First-principles data

- SrCaIn4Sb2As2 (No. 11), (001) face: r2SCAN+rVV10 surface formation energy 0.5 J m⁻²
- RbY4BiTe4 (No. 160): r2SCAN+rVV10 shear modulus 25 GPa, Young's modulus (Y) 64 GPa
- delafossite AgScO2 (No. 166), wavelength: 193: hybrid DFT (HSE06) real part of the complex refractive index at 193 nm from HSE06 bands 1.78, birefringence at 193 nm from the HSE06 band structure 0.266
- MgTi3N4 (Pm-3m): DFT (r2SCAN) minimum plasma energy over polarizations 5.62 eV, median-to-maximum ratio of the plasma frequencies along the three principal axes 1, solar absorptance of a flat surface 48 %, visible light transmittance of a film 200 nm thick 4 %, LSPR quality factor −ε′/ε″ (λ = 555 nm) 0.00, reflectance R at λ = 555 nm 19 %
- GaP: HSE06+D3 calculated direct band gap 3.03 eV, calculated band-gap energy (incl. SOC) 2.18 eV, density 4.24 g cm⁻³, decomposition energy (negative if stable) -406 meV/atom; vs lab value: smallest direct gap = 2.77 eV (298 K, spectroscopic ellipsometry), band gap = 2.27 eV, density = 4.138 g/cm³ (zinc blende)
- AlTi4N5 (R-3m), spin-orbit: if heavy: DFT (r2SCAN) logarithmic moment ω_log of the Eliashberg spectral function at the r2SCAN level, after any spin-orbit correction 34.9 meV, London magnetic penetration depth of the defect-free crystal 56 nm, coherence length ξ of the defect-free superconductor from r2SCAN, with any correction for spin-orbit interaction 44 nm, relative width of the superconducting gap distribution on the Fermi surface in r2SCAN, with any spin-orbit coupling correction 31 %, electron–phonon coupling constant times mean square phonon energy (r2SCAN, including any spin–orbit correction) 1238 meV²
- Ta2Nb4C5N (No. 12): DFT (r2SCAN) calculated bandgap 0.0 eV
- Sr3InAs3 (Pnma): r2SCAN+rVV10 shear modulus 26 GPa, Young's modulus (Y) 65 GPa
- Co7Ni8Ga (No. 123): DFT (r2SCAN) density 9.17 g cm⁻³, decomposition energy (negative if stable) 45 meV/atom, E_coh 4.61 eV atom⁻¹, DOS at the Fermi level 0.67 per eV per atom
- GaSn9 (I-4), wavelength: 633, thickness: 10: DFT (r2SCAN) CIELAB a* 2, b* value -6, C*ab 6, solar absorptance of a flat surface 57 %, visible light transmittance of a film 10 nm thick 34 %, width of the photon-energy range with indefinite permittivity 0.00 eV
- SrAuIn6 (No. 123): the Boltzmann equation for a metal (on r2SCAN's electron-phonon coupling, with PBEsol's spin-orbit correction) r2SCAN electron mean free path at 300 K, including any spin-orbit correction 8.9 nm, intrinsic (phonon-limited) resistivity ρe-ph at T = 300 K (r²SCAN plus SOC correction, if any) 23.63 μΩ-cm, r2SCAN square-wire resistivity ρ (w = 8 nm, T = 300 K, any SOC correction included) 39.2 μΩ-cm, r2SCAN Drude scattering time τ of electrons at 300 K, including any SOC correction 8.9 fs, maximum-to-minimum directional resistivity ratio 2.52, phonon-limited electrical resistivity at 300 K in the lowest-resistivity direction 18.88 μΩ-cm
- CuPt-ordered InGaP2 (R3m): AMSET without the carriers' screening of phonons (r2SCAN's bands fitted to HSE06's, with spin-orbit coupling) μn at 300 K from AMSET 1945 cm²/Vs, AMSET-calculated power factor (PF) at 300 K, maximised over electron concentration 6.5 μW/(cm K²), thermoelectric power from AMSET for 10¹⁹ electrons/cm³ at 300 K -86 uV/K, zT_max (n-type, 300 K, assumed κ_lat) 0.17, electron mobility μe at 300 K along the second-highest-mobility axis (AMSET) 2283 cm²/Vs, electron POP scattering rate at 300 K (undoped crystal) 6.5 per ps; vs lab value: Ga0.5In0.5P (alloy, F-43m): electron mobility = 3000 cm²/(V s) (2e+15 carriers per cm³, 300 K, n-type, undoped)
- BaSrO2 (No. 166): hybrid DFT (HSE06) heat of formation -2.6 eV atom⁻¹
- V3B4 (No. 137): DFT (r2SCAN) density 5.52 g cm⁻³, decomposition energy (negative if stable) -8 meV/atom, E_coh 6.42 eV atom⁻¹, DOS at the Fermi level 0.31 per eV per atom; vs lab value: V3B4 (Immm): density = 5.46 g/cm³ (X-ray)
- Mg8Cu2AgIn3 (No. 123): DFT (r2SCAN) B0 54 GPa
- SrPtAl4Si2 (P4/mmm): DFT (r2SCAN) volume 19 A^3/atom
- Re3CoIr (No. 63): DFT (r2SCAN) heat of formation -0.1 eV atom⁻¹
- NO2F (Cmcm): BSE on r2SCAN F K-edge linear dichroism 11.20 Mb, Bethe-Salpeter exciton binding energy Eb of the first F 1s absorption peak 6.3 eV
- Au3TaTe4 (No. 215), (100) face: r2SCAN+rVV10 (remark: may be polar) surface formation energy 0.5 J m⁻²
- orthorhombic CaVO3 (No. 62): r2SCAN+U magnetic moment per atom 0.0 μB/atom
- MgZn3O4 (No. 186): DFT (r2SCAN) B0 143 GPa
- Ag2GaNbO2(AsO4)2 (No. 33): r2SCAN+rVV10 heat of formation -1.6 eV atom⁻¹
- Ni3Sb (No. 139): DFT (r2SCAN) heat of formation -0.1 eV atom⁻¹; vs lab value: Ni3Sb (δ, Pmmn): formation enthalpy = -75.3 kJ/mol
- Ba3Mo2O8 (No. 15): r2SCAN+U (remark: the magnetic order is undecided) maximum local magnetic moment 0.43 μB, μ_0M_s 0.11 T, min(E_non-FM) − EFM -0.5 meV per magnetic atom
- Ca6Mg(CO3)7 (No. 148): DFT (r2SCAN) heat of formation -2.4 eV atom⁻¹
- Gd2WO6 (No. 19): HSE06, on the structure from r2SCAN high-frequency dielectric constant ε∞ 4.17
- ZnSnTcN3 (No. 21): DFT (r2SCAN) heat of formation 0.2 eV atom⁻¹
- CsLaNi3Hf2Te6 (No. 157), temperature: 300: Boltzmann equation in PET-MAD, on a structure that the potential relaxed and DFT didn't mean LTC at 300 K (phonon Boltzmann equation, machine-learned force field) 0.54 W/(m K), κL along the highest-κL direction (BTE, MLIP, 300 K) 0.77 W/(m K), κL along the lowest-κ direction at 300 K (MLIP, BTE) 0.08 W/(m K), max-to-min anisotropy ratio of the phonon thermal conductivity at 300 K from BTE calculations with a machine-learned force field 9.52, mean phonon thermal conductivity κph at 300 K for isotopically pure material (Boltzmann transport, machine-learned force field) 0.54 W/(m K), mean relative phonon linewidth at 300 K (BTE, machine-learning potential) 3.31 %
- ZnSnO2 (No. 31): r2SCAN+rVV10 volume 16 A^3/atom
- Cs4Ba3Bi(CO3)4SeF3 (No. 6): r2SCAN with spin-orbit coupling CB-edge spin splitting Δc from r2SCAN 748 meV, coefficient of the k-linear term in the conduction-band-edge spin splitting calculated with r2SCAN 7.73 eV Å, Rashba character of the spin texture around the conduction band minimum in r²SCAN 51 %, single-axis share of the spin texture at the conduction band minimum in r²SCAN 100 %, r2SCAN overall share of conduction-band-edge spins along a single axis 100 %, valence-band-edge valley splitting calculated with r²SCAN 0.000 meV
- CdZnMo3O8 (P63mc): r2SCAN+U shear modulus 67 GPa, Young's modulus (Y) 178 GPa
- Sc6Ti2O13 (No. 38): DFT (r2SCAN) average frequency of the IR-active modes 196 cm^-1